Simulation summary

| formula | symmetry | case | theory | remark | result |
|---|---|---|---|---|---|
| bare NiSi(010), in the setting Pnma, whose b is the shortest axis | - | Cl atom (bonded to Ge) of intact adsorbed GeCl4, coverage 0.89 per nm² | r2SCAN on r2SCAN+rVV10 geometries | the thin slab distorts; the surface is metastable, as it has a lower form; partly dissociated, with a bond stretched by over 18%; at best metastable, as a reacted form is lower | Q_Bader of Cl (ground state) -0.49 e |
| bare W(110) surface | - | Cl atom (in Cl4W; bonded to W, and to W of the surface; one of 3 alike) of reacted WCl6 (split into Cl4W (on W) and 2 × Cl (on W)), areal coverage of 0.88 per square nanometer | r2SCAN on r2SCAN+rVV10 geometries | other products may be lower | Q_Bader of Cl (ground state) -0.61 e; Q_Bader of Cl (final state, incl. core-hole charge) -0.07 e; core-hole-induced increase in the adsorbate's Bader electron count (overestimates CT) 0.74; range of initial-state Cl 2p3/2 core-level shifts among like atoms (max − min) 0.10 eV |
| Ti2AlN | P6_3/mmc | Cl hopping between interstitial positions, at the top saddle point of migration within the (001) plane, Cl with 3 Al, 3 Ti and 1 N neighbours | r2SCAN | - | net Bader charge of chlorine -1.46 e; V_Bader(Cl) 18.1 Å³ |
| amorphous Si3N4 with 4.3 F and 4.3 NH per nm² | - | Cl atom (bonded to B; one of 3 alike) of intact adsorbed BCl3, coverage 0.86 per nm² | r2SCAN on r2SCAN+rVV10 geometries | one small patch, and a learned potential made the glass; the surface is metastable, as it has a lower form | Q_Bader of Cl (ground state) -0.72 e; Q_Bader of Cl (final state, incl. core-hole charge) 0.04 e; core-hole-induced increase in the adsorbate's Bader electron count (overestimates CT) 0.12; range of initial-state Cl 2p3/2 core-level shifts among like atoms (max − min) 0.39 eV |
| bare Al(111) | - | Cl atom (in Cl5Si2; bonded to Si; one of 4 alike) of reacted Si2Cl6 (split into Cl5Si2 (on Al) and Cl (on Al)), coverage 0.91 per nm² | r2SCAN on r2SCAN+rVV10 geometries | other products may be lower | Q_Bader of Cl (ground state) -0.72 e; range of initial-state Cl 2p3/2 core-level shifts among like atoms (max − min) 0.24 eV |
| O-covered Ir(111) (0.25 ML, fcc sites, 2×2) | - | Cl atom (bonded to Si; one of 2 alike) of intact adsorbed SiMeCl3, areal coverage of 0.98 per square nanometer | r2SCAN on r2SCAN+rVV10 geometries | at best metastable, as a reacted form is lower; the hole is probably overscreened in this small cell; a charge-transfer final state, so the main line may lie higher | Q_Bader of Cl (final state, incl. core-hole charge) -0.07 e; core-hole-induced increase in the adsorbate's Bader electron count (overestimates CT) 0.45 |
| MoP | P-6m2 | Cl trapped at a vacancy of P, Cl adjacent to 6 Mo and 2 P | r2SCAN | - | net Bader charge of chlorine -0.77 e; V_Bader(Cl) 15.0 Å³ |
| Ti2CN | I4_1/amd | interstitial Cl atom, Cl replaces C and the displaced C goes off-lattice (lowest-energy site), neighbours 6 Ti/8 N/1 C | r2SCAN | - | net Bader charge of chlorine -0.86 e; V_Bader(Cl) 15.4 Å³ |
| bare (-111) surface of monoclinic HfO2 | - | Cl atom (in Cl3Si; bonded to Si, and to Hf of the surface; Cl-Si 2.22 Å, Cl-surface Hf 2.67 Å) of the adsorbed product of the step SiCl3* → SiCl2* + Cl* (earlier: Si2Cl6 dissociates at its bond to SiCl3; SiCl3 = trichlorosilyl), areal coverage of 0.76 per square nanometer | r2SCAN on r2SCAN+rVV10 geometries | the product may have lower forms | Q_Bader of Cl (ground state) -0.73 e; Q_Bader of Cl (final state, incl. core-hole charge) -0.03 e; core-hole-induced increase in the adsorbate's Bader electron count (overestimates CT) 0.20 |
| added chlorine atom in amorphous Ti35Al15N50 | - | in one cell, at the most stable site, with nearby atoms Al 2.30, Ti 2.59, Ti 2.60, Al 2.77 Å away | r2SCAN | a most stable site has a host atom moved to another place, and a lower one may have been missed; a learned potential made the glass | QTAIM charge on Cl -0.86 e; partial atomic volume Ω_Cl (rough estimate) 8.3 Å³; ΔM_cell on adding Cl -0.25 μ_B; max. host atom displacement (N moves most) 3.95 Å |
| α-cristobalite SiO2(101) surface with 4.9 single silanol groups per nm² | - | Cl atom (in C3H9ClSbSeSi; bonded to Sb) of the adsorbed product of the step O-SbCl2* + Se(SiMe3)2 → O-SbCl(Se(SiMe3))* + SiMe3Cl (earlier: SbCl3 binds at O-H and loses Cl as HCl), areal coverage of 0.61 per square nanometer | r2SCAN on r2SCAN+rVV10 geometries | the product may have lower forms; less sure, as electrons probably drifted into a level that the hole pulls down | Q_Bader of Cl (final state, incl. core-hole charge) 0.06 e; core-hole-induced increase in the adsorbate's Bader electron count (overestimates CT) 0.14 |
| hydroxylated m-ZrO2(001) at a bridging OH coverage of 7.5 nm⁻² | - | Cl atom (in CH3AlCl; bonded to Al, and to Zr of the surface; accepting an H bond from O) of the adsorbed product of the step O-H* + AlMe2Cl → O-AlMeCl* + CH4, areal coverage of 0.93 per square nanometer | r2SCAN on r2SCAN+rVV10 geometries | the product may have lower forms | Q_Bader of Cl (ground state) -0.78 e; Q_Bader of Cl (final state, incl. core-hole charge) -0.02 e; core-hole-induced increase in the adsorbate's Bader electron count (overestimates CT) 0.20 |
| clean Si(111)(2×2), adatom–rest-atom model | - | Cl atom (in ClMoO2; bonded to Mo) of reacted MoO2Cl2 (split into ClMoO2 (on Si) and Cl (on Si)), areal coverage of 0.65 per square nanometer | r2SCAN on r2SCAN+rVV10 geometries | the real surface's full reconstruction is left out; other products may be lower | Q_Bader of Cl (ground state) -0.52 e; Q_Bader of Cl (final state, incl. core-hole charge) 0.06 e; core-hole-induced increase in the adsorbate's Bader electron count (overestimates CT) 0.47 |
| clean (100) surface of TiN | - | Cl atom (in Cl3Zr; bonded to Zr, and to Ti of the surface; one of 3 alike) of the adsorbed product of the step ZrCl4 → ZrCl3* + Cl*, areal coverage of 0.86 per square nanometer | r2SCAN on r2SCAN+rVV10 geometries | the product may have lower forms | Q_Bader of Cl (ground state) -0.66 e; Q_Bader of Cl (final state, incl. core-hole charge) -0.06 e; core-hole-induced increase in the adsorbate's Bader electron count (overestimates CT) 0.73; range of initial-state Cl 2p3/2 core-level shifts among like atoms (max − min) 0.05 eV |
| clean (110) surface of GaAs | - | Cl atom (bonded to Zr; one of 2 alike) of intact adsorbed ZrCl4, areal coverage of 0.74 per square nanometer | r2SCAN on r2SCAN+rVV10 geometries | - | Q_Bader of Cl (ground state) -0.57 e; Q_Bader of Cl (final state, incl. core-hole charge) 0.08 e; core-hole-induced increase in the adsorbate's Bader electron count (overestimates CT) 0.31 |
| RuTi | Pm-3m | Cl trapped at a vacancy of Ti, Cl next to 8 Ru and 5 Ti | r2SCAN | - | net Bader charge of chlorine -0.60 e; V_Bader(Cl) 14.6 Å³ |
| Si0.5Ge0.5(100)-(2×1) with the dangling bond of every dimer atom saturated by one Cl | - | Cl atom (bonded to Si of the surface; Cl-surface Si 2.11 Å) of reacted Cl2 (split into 2 × Cl (on Si)), areal coverage of 0.82 per square nanometer | r2SCAN on r2SCAN+rVV10 geometries | one random arrangement of the alloy; other products may be lower | Q_Bader of Cl (ground state) -0.75 e; Q_Bader of Cl (final state, incl. core-hole charge) -0.10 e; core-hole-induced increase in the adsorbate's Bader electron count (overestimates CT) 0.33 |
| fluorinated wurtzite ZnO(10-10), with 11.9 F per nm² | - | Cl atom (bonded to 2 Zn of the surface) of reacted SiHCl3 (split into Cl2HSi (on O) and Cl (on Zn)), coverage 0.75 per nm² | r2SCAN on r2SCAN+rVV10 geometries | the surface is metastable, as it has a lower form; other products may be lower | Q_Bader of Cl (ground state) -0.58 e; Q_Bader of Cl (final state, incl. core-hole charge) 0.10 e; core-hole-induced increase in the adsorbate's Bader electron count (overestimates CT) 0.30 |
| bare Co(0001) surface | - | Cl atom (in Cl4W; bonded to W, and to Co of the surface; one of 2 alike) of reacted WCl6 (split into Cl4W (on Co) and 2 × Cl (on Co)), areal coverage of 1.19 per square nanometer | r2SCAN on r2SCAN+rVV10 geometries | other products may be lower | Q_Bader of Cl (ground state) -0.54 e; Q_Bader of Cl (final state, incl. core-hole charge) -0.01 e; core-hole-induced increase in the adsorbate's Bader electron count (overestimates CT) 0.82 |
| adsorbate-free β-Ga2O3(010) | - | Cl atom (bonded to Hf; Cl-Hf 2.31 Å) of intact adsorbed HfCl4, areal coverage of 0.73 per square nanometer | r2SCAN on r2SCAN+rVV10 geometries | the surface is metastable, as it has a lower form; at best metastable, as a reacted form is lower; a bond of the surface opens | Q_Bader of Cl (ground state) -0.56 e; Q_Bader of Cl (final state, incl. core-hole charge) 0.10 e; core-hole-induced increase in the adsorbate's Bader electron count (overestimates CT) 0.19 |
| Hf | P6_3/mmc | Cl trapped at a vacancy, Cl coordinated by 5 Hf | r2SCAN | - | net Bader charge of chlorine -1.07 e; V_Bader(Cl) 19.6 Å³ |
| CoSi | P2_13 | Cl trapped at a vacancy of Si, Cl adjacent to 7 Co and 3 Si | r2SCAN | - | net Bader charge of chlorine -0.53 e; V_Bader(Cl) 12.8 Å³ |
| OH- and H-passivated Ge(100)-2×1 (one of each per dimer, OH lining one side of the row and H the other) | - | Cl atom (in BCl2; bonded to B; one of 2 alike) of reacted BCl3 (split into BCl2HO (with OH from the slab, with no bond to the surface) and Cl (on Ge)), areal coverage of 0.78 per square nanometer | r2SCAN on r2SCAN+rVV10 geometries | other products may be lower | Q_Bader of Cl (ground state) -0.72 e; Q_Bader of Cl (final state, incl. core-hole charge) 0.06 e; core-hole-induced increase in the adsorbate's Bader electron count (overestimates CT) 0.17; range of initial-state Cl 2p3/2 core-level shifts among like atoms (max − min) 0.06 eV |
| V2AlC | P6_3/mmc | interstitial Cl atom, lowest-energy site, Cl coordinated by 3 Al and 2 V | r2SCAN | - | net Bader charge of chlorine -1.37 e; V_Bader(Cl) 17.6 Å³ |